* amorphous In<sub>2</sub>O<sub>3</sub> (a-In<sub>2</sub>O<sub>3</sub>), O atom (bonded to 4 In; 3.48 Å from the defect) at an O vacancy (charge +2; the missing O was bonded to 3 In; nearest metals In at 2.5 Å, In at 2.7 Å, In at 2.8 Å, In at 2.9 Å and In at 3.6 Å): r2SCAN meta-GGA (remark: not checked against measurements; a learned potential made the glass; without the cell's charged background, about 0.2 eV higher per unit of positive charge; with the core hole its sign may differ) initial-state contribution to the O 1s binding energy shift from the average over O atoms in the defect-free film 0.15 eV, initial-state O 1s core-level shift (CLS) from the same atom's binding energy in the pristine structure 0.08 eV
* InGaZnO<sub>4</sub> (amorphous, low density, 4.75 g/cm³), O atom (bonded to 2 In and 1 Ga; to 3 In and 1 Ga without the defect; 3.24 Å from the defect) at an O vacancy holding one H (charge -1; as H on metal; the missing O was bonded to 2 In, 1 Ga and 1 Zn; nearest metals Zn at 2.1 Å, Ga at 2.2 Å, In at 2.6 Å, Ga at 3.2 Å and In at 3.2 Å): r2SCAN meta-GGA (remark: not checked against measurements; a learned potential made the glass; it may ionize in a larger cell; metals trap two of the electrons, and in HSE06 such forms are almost never as stable as charge +1; includes a lasting rearrangement of the glass; without the cell's charged background, about 0.2 eV higher per unit of positive charge; with the core hole its sign may differ) initial-state contribution to the O 1s binding energy shift from the average over O atoms in the defect-free film -0.26 eV, initial-state O 1s core-level shift (CLS) from the same atom's binding energy in the pristine structure -0.01 eV
* amorphous In-Ga-Zn oxide (In:Ga:Zn = 1:2:1), O atom (bonded to 1 In, 2 Ga and 1 Zn; 2.40 Å from the defect) at an O vacancy holding two H (charge +2; as one H on metal and a hydroxyl; the missing O was bonded to 1 Ga and 3 Zn; nearest metals Zn at 1.8 Å, Zn at 1.9 Å, Zn at 2.1 Å, Ga at 2.4 Å and In at 3.4 Å): r2SCAN meta-GGA (remark: not checked against measurements; a learned potential made the glass; without the cell's charged background, about 0.2 eV higher per unit of positive charge; with the core hole its sign may differ) initial-state contribution to the O 1s binding energy shift from the average over O atoms in the defect-free film 0.40 eV, initial-state O 1s core-level shift (CLS) from the same atom's binding energy in the pristine structure 0.79 eV
* amorphous In-Ga-Zn oxide (In:Ga:Zn = 4:1:1), O atom (bonded to 2 Ga and 1 Zn; to 1 In, 2 Ga and 1 Zn without the defect; 3.73 Å from the defect) at an O vacancy (charge 0; the missing O was bonded to 2 In and 1 Ga; nearest metals In at 1.6 Å, In at 1.8 Å, Ga at 2.8 Å, In at 3.2 Å and In at 3.9 Å): r2SCAN meta-GGA (remark: not checked against measurements; a learned potential made the glass; includes a lasting rearrangement of the glass; with the core hole its sign may differ) initial-state contribution to the O 1s binding energy shift from the average over O atoms in the defect-free film 0.00 eV, initial-state O 1s core-level shift (CLS) from the same atom's binding energy in the pristine structure 0.12 eV